Simulation summary

formula, symmetry, system, functional, remark, result, experiment
V2S3Se, P-6m2, +1.5% biaxial strain in the (0001) plane, PBE+D3(BJ), -, density of states N(E) averaged over approximately E_F ± 0.4 eV 0.482 states/eV per atom; spin polarization near E_F -20.74 %; highest spin moment of any atom 0.780 μB; strain energy 4.491 meV/atom; mean biaxial stress (tension positive) 2.990 GPa, -
MnCo6Ni5, P3m1, -, PBE, -, density of states N(E) averaged over approximately E_F ± 0.4 eV 1.198 states/eV per atom; spin polarization near E_F -41.89 %; highest spin moment of any atom 1.727 μB, -
ordered Sn0.25Si0.25Ge0.5, Pm, biaxially strained by -0.75% in the (100) plane, PBE, -, density of states N(E) averaged over approximately E_F ± 0.4 eV 0.074 states/eV per atom; strain energy 1.147 meV/atom; mean biaxial stress (tension positive) -0.898 GPa, -
V3Al2N, P4132, biaxially strained by +3% in the (001) plane, revPBE, -, density of states N(E) averaged over approximately E_F ± 0.4 eV 0.652 states/eV per atom, -
W2HfSnS8, C2/m, -, PBEsol, -, density of states N(E) averaged over approximately E_F ± 0.4 eV 0.399 states/eV per atom, -
FePt, R-3m, non-spin-polarized, r2SCAN, -, density of states N(E) averaged over approximately E_F ± 0.4 eV 1.732 states/eV per atom, -
Ti3Ta2Al11, P4mm, +2.4% [100] uniaxial strain, PBEsol, -, density of states N(E) averaged over approximately E_F ± 0.4 eV 0.420 states/eV per atom; strain energy 4.504 meV/atom; uniaxial stress σ (positive in tension) 3.835 GPa, -
ordered Sn0.5Ge0.5Si2P4, Pm, with the lattice vectors of SnGeSi4As8, PBE, -, density of states N(E) averaged over approximately E_F ± 0.4 eV 0.269 states/eV per atom, -
Ti2InCN2, Cm, +2% uniaxial strain along [100], PBE, "doubtful: the average over energy may be far from the value at the Fermi level itself, and can even change the other way", density of states N(E) averaged over approximately E_F ± 0.4 eV 0.292 states/eV per atom, -
LuFe6Ge3Si3, P-6m2, +0.8% [0001] uniaxial strain, MS2, -, density of states N(E) averaged over approximately E_F ± 0.4 eV 0.509 states/eV per atom; spin polarization near E_F -27.78 %; highest spin moment of any atom 1.448 μB, -
MgCuW2O8, P2, -, PBEsol, -, density of states N(E) averaged over approximately E_F ± 0.4 eV 0.221 states/eV per atom; spin polarization near E_F -80.29 %; highest spin moment of any atom 0.621 μB, -
PbSiGe2, P3m1, +0.8% biaxial strain in the (0001) plane, PBE, -, density of states N(E) averaged over approximately E_F ± 0.4 eV 0.173 states/eV per atom; strain energy 1.010 meV/atom; mean biaxial stress (tension positive) 0.779 GPa, -
W3NbS6Se2, P3m1, -, LDA, doubtful, density of states N(E) averaged over approximately E_F ± 0.4 eV 0.198 states/eV per atom, -
MnSe2, Pa-3, -, PBEsol, -, density of states N(E) averaged over approximately E_F ± 0.4 eV 0.734 states/eV per atom; spin polarization near E_F -87.77 %; highest spin moment of any atom 1.138 μB, "MnSe2 (pyrite, Pa-3): ordered moment 5 μB (for Mn)"
Ti4W3IrSi8, Pm, under 12 GPa pressure, PBE, -, density of states N(E) averaged over approximately E_F ± 0.4 eV 0.585 states/eV per atom, -
Si2C, P3m1, -, SCAN, -, density of states N(E) averaged over approximately E_F ± 0.4 eV 0.141 states/eV per atom, -
TiMo3CN3, P3m1, biaxially strained by -0.75% in the (11-20) plane, PBE, -, density of states N(E) averaged over approximately E_F ± 0.4 eV 0.453 states/eV per atom; strain energy 2.576 meV/atom; mean biaxial stress (tension positive) -5.291 GPa, -
NiPdOSe, Cm, -, LDA, -, density of states N(E) averaged over approximately E_F ± 0.4 eV 0.617 states/eV per atom, -
MnFeNi2P2, Pmn21, "ε_biax = +2% in the (001) plane, all other strains zero", PBEsol, -, density of states N(E) averaged over approximately E_F ± 0.4 eV 0.704 states/eV per atom; spin polarization near E_F -48.72 %; highest spin moment of any atom 1.970 μB; strain energy 10.90 meV/atom; mean biaxial stress (tension positive) 8.163 GPa, -
ScTa3Fe8, P3m1, spins ferromagnetic, PBE, doubtful, density of states N(E) averaged over approximately E_F ± 0.4 eV 1.160 states/eV per atom; highest spin moment of any atom 1.587 μB, -
TaBiP2O10, Pm, on the lattice of TaBiV2O10, PBEsol, doubtful, density of states N(E) averaged over approximately E_F ± 0.4 eV 0.327 states/eV per atom, -
CuCo5Se8, F-43m, with the lattice vectors of CuCo5S8, PBE, -, density of states N(E) averaged over approximately E_F ± 0.4 eV 0.395 states/eV per atom, -
TiMoN2, P-6, -1% uniaxial strain along [11-20], r2SCAN, doubtful, density of states N(E) averaged over approximately E_F ± 0.4 eV 0.206 states/eV per atom, -
ordered PtGe0.25Si0.75, Cm, -, PBEsol, -, density of states N(E) averaged over approximately E_F ± 0.4 eV 0.247 states/eV per atom, -
skutterudite EuOs4Sb12, -, -, PBEsol+U, -, density of states N(E) averaged over approximately E_F ± 0.4 eV 0.523 states/eV per atom; spin polarization near E_F 3.90 %; highest spin moment of any atom 6.749 μB, -
yavapaiite-type BaMoP2O8, -, -, LAK, doubtful, density of states N(E) averaged over approximately E_F ± 0.4 eV 0.212 states/eV per atom; spin polarization near E_F 100 %, -
WNb3S8, P-6m2, biaxially strained by +1% in the (0001) plane, LDA (VWN), doubtful, density of states N(E) averaged over approximately E_F ± 0.4 eV 0.524 states/eV per atom, -
GaB6As5Sb2, R3m, -, revPBE+D3(BJ), -, density of states N(E) averaged over approximately E_F ± 0.4 eV 0.047 states/eV per atom, -
HfTi2TaO8, Pm, -, r2SCAN, -, density of states N(E) averaged over approximately E_F ± 0.4 eV 0.260 states/eV per atom; spin polarization near E_F 73.05 %; highest spin moment of any atom 0.362 μB, -
HfTi5N6, P-6m2, -, PBE, -, density of states N(E) averaged over approximately E_F ± 0.4 eV 0.373 states/eV per atom, -
CdFeSe2, Cm, sheared by +3% between the [001] and [010] axes, PBEsol, doubtful, density of states N(E) averaged over approximately E_F ± 0.4 eV 0.744 states/eV per atom, -
Bi7AsSe4, P3m1, sheared by +3% between the [1-100] and [0001] axes, r²SCAN+rVV10, -, density of states N(E) averaged over approximately E_F ± 0.4 eV 0.365 states/eV per atom, -